With r²SCAN, we obtain for triclinic BaTi₂PdAs₄ in P1̄ a ρ of 6.40 g cm⁻³, a decomposition energy ΔEd (compound minus competing phases) of 46 meV per atom, an energy of cohesion of 4.32 eV/atom and an electronic density of states at the Fermi level N(EF) of 0.46 per eV per atom.

Calculations on hexagonal ReP in P6̄m2 with r²SCAN+rVV10 yield a ρ of 12.81 g cm⁻³, an energy of cohesion of 5.93 eV/atom and an electronic density of states at the Fermi level N(EF) of 0.507 per eV per atom. Experiment gives ReP (phase not stated) a density of 12 g/cm³.

Calculations on BaLa3O3 in P4/nmm with r²SCAN yield a ρ of 6.13 g cm⁻³, a decomposition energy ΔEd (compound minus competing phases) of 142 meV per atom, an energy of cohesion of 5.68 eV/atom and an electronic density of states at the Fermi level N(EF) of 0.48 per eV per atom.

With r²SCAN+rVV10, we obtain for rhombohedral Ag₆Au₂Te₃S in R32 a ρ of 9.07 g cm⁻³, a decomposition energy ΔEd (compound minus competing phases) of 10 meV per atom and an energy of cohesion of 3.18 eV/atom.

Calculations on monoclinic GaSi₃N₅ in P2₁ with r²SCAN yield a ρ of 3.82 g cm⁻³, a decomposition energy ΔEd (compound minus competing phases) of 89 meV per atom and an energy of cohesion of 5.59 eV/atom.

With r²SCAN, we obtain for trigonal NaZr₂TiSe₆ in P3̄1m a ρ of 4.48 g cm⁻³, a decomposition energy ΔEd (compound minus competing phases) of 0 meV per atom and an energy of cohesion of 4.75 eV/atom.

With r²SCAN+rVV10, we obtain for tetragonal Al₂GeS in I4̄2d a ρ of 3.04 g cm⁻³, a decomposition energy ΔEd (compound minus competing phases) of 49 meV per atom and an energy of cohesion of 4.16 eV/atom.

With r²SCAN, we obtain for rhombohedral ZrTaMn₄ in R3m a ρ of 8.84 g cm⁻³, an energy of cohesion of 4.49 eV/atom and an electronic density of states at the Fermi level N(EF) of 0.631 per eV per atom.

Calculations on tetragonal CuAuGeSe₃ in P4̄ with r²SCAN+rVV10 yield a ρ of 7.02 g cm⁻³, a decomposition energy ΔEd (compound minus competing phases) of 59 meV per atom, an energy of cohesion of 3.54 eV/atom and an electronic density of states at the Fermi level N(EF) of 0.45 per eV per atom.

With r²SCAN, we obtain for ScRhSn2 in Cmce (no spin) a ρ of 7.30 g cm⁻³, an energy of cohesion of 4.62 eV/atom and an electronic density of states at the Fermi level N(EF) of 0.531 per eV per atom.

With r²SCAN+rVV10, we obtain for hexagonal Zn₂S₃ in P6̄m2 a ρ of 4.28 g cm⁻³, a decomposition energy ΔEd (compound minus competing phases) of 271 meV per atom and an energy of cohesion of 3.03 eV/atom.

With r²SCAN, we obtain for monoclinic Sr₂LaScO₅ in C2/c a ρ of 5.22 g cm⁻³, a decomposition energy ΔEd (compound minus competing phases) of 39 meV per atom and an energy of cohesion of 6.27 eV/atom.

Calculations on tetragonal CoGa₆O in P4̄ with r²SCAN yield a ρ of 6.50 g cm⁻³, a decomposition energy ΔEd (compound minus competing phases) of 117 meV per atom, an energy of cohesion of 3.49 eV/atom and an electronic density of states at the Fermi level N(EF) of 0.29 per eV per atom.

Calculations on monoclinic CuMn₂O₃ in Cm with r²SCAN+U yield a ρ of 5.01 g cm⁻³ and a decomposition energy ΔEd (compound minus competing phases) of 74 meV per atom.

With r²SCAN+U, we obtain for orthorhombic CrWO₄ in Cmmm a ρ of 7.76 g cm⁻³ and a decomposition energy ΔEd (compound minus competing phases) of -28 meV per atom.

With r²SCAN, we obtain for orthorhombic ZrTiVO₆ in Pca2₁ a ρ of 5.11 g cm⁻³, a decomposition energy ΔEd (compound minus competing phases) of 11 meV per atom and an energy of cohesion of 6.79 eV/atom.